Computed values

crystal; space group; theory; formation energy per atom [eV atom⁻¹]
Pb4S3Se; Imm2; rev-vdW-DF2; -0.60